Computed values

PET-OMat-S (machine-learned potential) run on Sn2GeSi3N8 [Pm, #6] finished: elastic Debye temperature θD = 512.2 K
r2SCAN run on TiSiO4 [P-3m1] finished: volume per atom = 20.2 Å³ per atom
PBEsol run on K2BiCPO7 [P21/m, #11] finished: volume per atom = 17.0 Å³ per atom
PBE run on SnHfO2S [P4/mmm, #123], at 4 GPa finished: electron effective mass m* = 0.13 m_e
EAM (force field) run on AuAg3 [Cmmm, #65], +3% uniaxial strain along [001] finished: E_strain = 3.931 meV atom⁻¹, uniaxial stress σ (positive in tension) = 2.259 GPa
PBE+D3(BJ) run on ZnGePAs [P3m1, #156] (remark: doubtful: it includes the strain energy of another functional's geometry) finished: formation energy per atom = -0.11 eV per atom
PBEsol run on MgZnO2 [R-3m, #166] finished: hole eff. mass (directional harmonic avg.) = 1.150 m_e
MACE-MPA-0 (machine-learned potential) run on Hf4CoCu [C2/m, #12] finished: lowest optical-branch frequency at the BZ center (negative for an imaginary mode) = -40.16 1/cm